First-principles data

- K-phase YSiO2N (space group C2/c), Mg_Y center, site 4e at 0 0.01 0.25, in the growth that favours it most: r2SCAN with HSE06 band edges (remark: further charges may be stable; By its imaginary polar vibration the perfect crystal would distort at 0 K, and these numbers are for the undistorted form) formation energy E_f of the defect with charge 0 for a Fermi level at the top of the valence band 2.83 eV, formation energy E_f of the defect with charge -1 for a Fermi level at the top of the valence band 4.35 eV
- Ba2GeP2 (space group P21/c), Ge vacancy, in the growth that favours it most: r2SCAN+rVV10 with HSE06 band edges formation energy E_f of the defect with charge -4 for a Fermi level at the top of the valence band 5.43 eV
- Y2Te3 (space group R-3m), Te vacancy, site 6c at 0 0 0.22, in the growth that favours it most: r2SCAN+rVV10 with HSE06 band edges (remark: further charges may be stable) formation energy E_f of the defect with charge +2 for a Fermi level at the top of the valence band 1.17 eV, formation energy E_f of the defect with charge +1 for a Fermi level at the top of the valence band 1.85 eV, formation energy E_f of the defect with charge 0 for a Fermi level at the top of the valence band 3.19 eV
- cubic barium aluminum niobate (Ba2AlNbO6) (space group Fm-3m), F_O center, in the growth that favours it most: r2SCAN with HSE06 band edges (remark: further charges may be stable) formation energy E_f of the defect with charge +1 for a Fermi level at the top of the valence band -2.48 eV, formation energy E_f of the defect with charge 0 for a Fermi level at the top of the valence band 1.15 eV